First-principles data

Crystal; Symmetry; Theory; Result
Cs2LiPuF6; Fm-3m; r2SCAN; "DOS effective mass md* of the conduction band 28 mₑ; CB effective density of states at 300 K 3.7e+21 cm^-3; gap to the next-higher conduction band in the same spin channel 0.00 eV; energy offset to the CBM of the other spin channel 1.68 eV; m*_DOS,h 33 mₑ; valence-band effective DOS at 300 K 4.8e+21 cm^-3"
Bi2CdHfO6; R3; r2SCAN; "DOS effective mass md* of the conduction band 1.9 mₑ; CB effective density of states at 300 K 6.4e+19 cm^-3; splitting between the lowest and second-lowest conduction bands 0.81 eV; mh* 2.8 mₑ; m*_DOS,h 15 mₑ; valence-band effective DOS at 300 K 1.4e+21 cm^-3"
CaInVCl6; P312; r²SCAN+U+rVV10; "DOS effective mass md* of the conduction band 9.6 mₑ; CB effective density of states at 300 K 7.5e+20 cm^-3; gap to the next-higher conduction band in the same spin channel 1.22 eV; energy offset to the CBM of the other spin channel 1.20 eV; mh* 1.1 mₑ; m*_DOS,h 1.5 mₑ"
KCdPuBr6; P-31c; r²SCAN+rVV10; "DOS effective mass md* of the conduction band 13 mₑ; CB effective density of states at 300 K 1.2e+21 cm^-3; gap to the next-higher conduction band in the same spin channel 0.00 eV; energy offset to the CBM of the other spin channel 1.37 eV; m*_DOS,h 23 mₑ; valence-band effective DOS at 300 K 2.7e+21 cm^-3"
Ba2SrZr2O7; I4/mmm; r2SCAN; "DOS effective mass md* of the conduction band 1.1 mₑ; CB effective density of states at 300 K 3e+19 cm^-3; splitting between the lowest and second-lowest conduction bands 0.13 eV; mh* 3.8 mₑ; m*_DOS,h 7.2 mₑ; valence-band effective DOS at 300 K 4.8e+20 cm^-3"
La3AuSnS7; P63; r2SCAN; "DOS effective mass md* of the conduction band 2.7 mₑ; CB effective density of states at 300 K 1.1e+20 cm^-3; splitting between the lowest and second-lowest conduction bands 0.15 eV; mh* 1.3 mₑ; m*_DOS,h 2.2 mₑ; valence-band effective DOS at 300 K 8e+19 cm^-3"
InGaF4; Cmcm; r2SCAN; "DOS effective mass md* of the conduction band 0.57 mₑ; CB effective density of states at 300 K 1.1e+19 cm^-3; splitting between the lowest and second-lowest conduction bands 0.73 eV; mh* 2.0 mₑ; m*_DOS,h 5.0 mₑ; valence-band effective DOS at 300 K 2.8e+20 cm^-3"
SrNi2(PO4)2; P-1; r²SCAN+U; "DOS effective mass md* of the conduction band 21 mₑ; CB effective density of states at 300 K 2.4e+21 cm^-3; gap to the next-higher conduction band in the same spin channel 0.04 eV; mh* 26 mₑ; m*_DOS,h 12 mₑ; valence-band effective DOS at 300 K 1.1e+21 cm^-3"